Calculated properties

We ran LDA on an Ag dopant on an In site (Ag_In) (11-fold site) in In3 Pd2 (No. 164) (1 in 27) and found that its DOS within ~0.4 eV of EF is 0.275 states/eV per atom. When a neutral missing Pd atom (v_Pd) in Fe2 Pd1 Rh1 (No. 123) (32-atom cell) is calculated with r²SCAN, the mean outward relaxation of the nearest neighbours around the defect is -0.030 Å and the maximum host-atom displacement Δr_max is 0.038 Å. We ran r²SCAN on As1 Cs2 Cu1 (No. 63) and found that its Debye temperature ΘD from the average sound velocity is 114.0 K. We ran GGA-PBEsol on an Ir dopant on a Cu site (Ir_Cu) in copper aluminium ditelluride (No. 122) (1 in 8) (remark: doubtful) and found that its substitutional energy is 2.13 eV.